DFT results

formula, space group, system, method, result, lab value
dilithium oxide, P4₂/mnm, -, HSE06, calculated band gap 5.2 eV, Li2O (Fm-3m): band gap = 8.0 eV (single crystal)
CoPdNi₂, P3m1, -, HSE06, density of states within about 0.2 eV of the Fermi energy 0.387 states/eV per atom; spin polarization near E_F -41.22 %, -
YAu₄, C2/m, "(110)-oriented surface, slab thickness = 10.6 Å", PBEsol, γ_surf 1.4 J/m2, -
HfSnPtSe₆, R3, "ultrathin sheet, 1L", r²SCAN+D3(BJ), formation energy from the elements -0.7 eV atom⁻¹, -